Calculated properties

Formula; Symmetry; System; Functional; Remark; Result
the gas-phase dissociation S(OH)(OiPr) → S(OiPr) + OH; -; -; PBE0-D3(BJ)//ωB97X-D3(BJ); not checked against measurements; bond dissociation energy at 0 K 3.01 eV
BHN(C(CH3)(NCH(CH3)2))(CH(CH3)2)/Cu(111); -; -; rev-vdW-DF2; -; "net Bader charge on the adsorbate -0.14 e; work function change on adsorption (one adsorbate per 1.41 nm²) -1.33 eV; highest harmonic wavenumber of the adsorbate 3144 cm-1"
unsupported 6-cation-layer (010) slab cleaved from ferroelectric o-Hf0.5Zr0.5O2 (Pca21); -; polar axis along c, alternating Hf and Zr planes, 1 NH3 adsorbed per 27 Å² surface cell on each side; r²SCAN+rVV10; not checked against measurements; "mean cation Bader charge in cation layer 1 (counted from the surface, mean of both faces) 2.59 e; mean cation Bader charge in cation layer 2 (counted from the surface, mean of both faces) 2.66 e; mean cation Bader charge in cation layer 3 (counted from the surface, mean of both faces) 2.67 e"
amorphous indium gallium zinc oxide with an atomic ratio of In:Ga:Zn = 1:3:6; -; 84 O atoms, quenched sample no. 4, free of defects; DFT-r2SCAN; "not checked against measurements; a learned potential made the glass"; "mean initial-state O 1s binding-energy shift (of the 11 bonded to 1 In, 1 Ga and 2 Zn, relative to the mean of all) -0.01 eV; mean initial-state O 1s binding-energy shift (of the 4 bonded to 1 In and 2 Zn, relative to the mean of all) -0.51 eV; mean initial-state O 1s binding-energy shift (of the 4 bonded to 1 In and 3 Zn, relative to the mean of all) -0.19 eV; mean initial-state O 1s binding-energy shift (of the 6 bonded to 4 Zn, relative to the mean of all) 0.08 eV"
the gas-phase reaction AlH2(dmap) → AlH(CH3N(CH3)CH2CH(CH2)O) + H2; -; dmap: 1-dimethylamino-2-propoxide; CCSD(T)//PBE0-D3(BJ); not checked against measurements; reaction enthalpy at 298 K 132.6 kJ/mol
amorphous indium gallium zinc oxide with an atomic ratio of In:Ga:Zn = 3:1:2; -; "Zn atom (bonded to 5 O; 3.02 Å from the defect) at interstitial H (charge -1; as H on metal; nearest metals In at 1.8 Å, Zn at 1.8 Å, In at 2.8 Å, Zn at 2.8 Å and Zn at 3.0 Å)"; DFT-r2SCAN; "not checked against measurements; a learned potential made the glass; usually not the lowest form at this charge; includes a lasting rearrangement of the glass; without the cell's charged background, about 0.2 eV higher per unit of positive charge; with the core hole its sign may differ"; "initial-state Zn 1s binding-energy shift (relative to its element's mean in the defect-free film) -0.04 eV; initial-state Zn 1s binding-energy shift (relative to the same atom without the defect) -0.12 eV"
W at the Σ3 (112)[1-10] coherent twin boundary in bcc Mo; -; 1.37 at/nm² of solute; DFT-r2SCAN; "this method missed its lab check; the solute's site lies off the boundary plane"; segregation energy from its most stable site in bulk Mo (negative if bound) (most stable site) 0.01 eV
aqueous conversion of [Cr(C4H4O6)(H2O)4]⁺ (octahedral, quartet, ligand bound by 1 alcohol O and 1 carboxyl O, protonated at alcohol O and carboxyl O) to [Cr(C4H4O6)(H2O)3]⁺ (octahedral, quartet, ligand bound by 1 alcohol OH and 2 carboxyl O, protonated at alcohol O and coordinated alcohol O); -; "balanced by liquid water; ligand, in any protonation state: L-tartrate"; PBE0-D3(BJ)/SMD//B3LYP-D4 with no outer waters; not checked against measurements; standard Gibbs energy change at 25 °C 5.4 kJ/mol
the reaction C2H2* → 2 CH* on Ru(10-11); -; -; harmonic transition-state theory on rev-vdW-DF2; this method missed its lab check on barriers; "log10 of the forward rate constant in s⁻¹ (200 °C) 9.4; log10 of the forward rate constant in s⁻¹ (300 °C) 10.0; log10 of the forward rate constant in s⁻¹ (400 °C) 10.5; log10 of the backward rate constant in s⁻¹ (300 °C, per site at unit coverages) -1.0; log10 of the reaction probability per collision from the gas (300 °C) 0.0"
an isolated pair of neutral Kr and Ta atoms; -; lowest electronic state found, positive if the Ta end is positive; scalar-relativistic r²SCAN; -; "dipole moment (0.8 Å apart) -2.87 D; dipole moment (0.9 Å apart) -2.10 D; dipole moment (1 Å apart) -1.43 D; dipole moment (1.1 Å apart) -1.66 D; dipole moment (1.2 Å apart) -0.81 D; dipole moment (1.3 Å apart) -0.54 D"
wurtzite GaN; No. 186; B–N defect pair (B(Ga)–N(i)), most stable configuration of each charge state; DFT-HSE06; not checked against measurements; "relaxation volume (charge +1, Fermi level at the valence band top) -0.2 Å³; relaxation volume (charge +1, Fermi level at the conduction band bottom) 5.9 Å³; slope of the formation energy with tensile biaxial strain in the (001) plane (charge +1, Fermi level at the valence band top) -84 meV/%; slope of the formation energy with tensile strain under uniaxial stress along [100] (charge +1, Fermi level at the valence band top, minimum over orientations) -74 meV/%; slope of the formation energy with tensile strain under uniaxial stress along [100] (charge +1, Fermi level at the valence band top, maximum over orientations) 62 meV/%"
amorphous In-Ga-Zn oxide (In:Ga:Zn = 4:2:3); -; "In atom (bonded to 5 O and 1 H; to 6 O without the defect; 2.18 Å from the defect) at an O vacancy holding two H (charge 0; as two H on metals; the missing O was bonded to 2 In and 2 Ga; nearest metals Ga at 1.7 Å, Ga at 2.2 Å, In at 2.4 Å, In at 2.4 Å and Zn at 3.6 Å)"; DFT-r2SCAN; "such values missed their lab check, which had only other elements; a learned potential made the glass; the sign means little, as η is near 1"; "quadrupole coupling C_Q of ¹¹⁵In 135 MHz; field-gradient asymmetry η 0.98"
CH3NH2 on the Al/Rh-terminated (110) surface of RhAl; -; -; optB88-vdW//rev-vdW-DF2; the same calculation in rev-vdW-DF2 missed its lab check; "adsorption energy (negative if bound) -1.11 eV; formation energy (against CH4(g), NH3(g) and H2(g)) -0.08 eV"
organosilicate glass (SiCOH) with one methyl group to each Si (modelled as Si22C22O33H66); -; reaction Si-O + HBr → Si-Br + H-O of one molecule with one Si-O bond, at one 1.63 Å bond picked as typical, with the attacked Si bonded to 3 O and 1 C, and the leaving O to 2 Si at an angle of 148° to the bond, at the transition state; r²SCAN+rVV10; the glass is a bond-switching model; "distance from the attacked Si to the leaving O 2.10 Å; distance from the attacked Si to the molecule's Br 2.48 Å; distance from the molecule's Br to the transferred H 2.45 Å; distance from the leaving O to the transferred H 0.98 Å"
reaction 31/4 RhSi(s) + Rh(Me-amd)(CO)2(g) → 7/4 Rh5Si3(s) + 1/2 Si3N4(s) + SiO2(s) + 15/4 C(s) + 9/4 CH4(g); -; Me-amd: N,N'-dimethylacetamidinate; rev-vdW-DF2; this method missed its lab check, putting depositions too far uphill; "electronic reaction energy -9.70 eV; reaction free energy with each gas at 1 bar (200 °C) -9.87 eV; reaction free energy with each gas at 1 bar (300 °C) -9.89 eV; reaction free energy with each gas at 1 bar (400 °C) -9.89 eV"
gas-phase dissociative ionization e⁻ + W(CO)4(CNMe) → W(CO)3(CNMe) + CO⁺ + 2 e⁻; -; CNMe: methyl isocyanide; r²SCAN-D4//ωB97X-D3(BJ); not checked against measurements; thermochemical threshold energy at 0 K 15.92 eV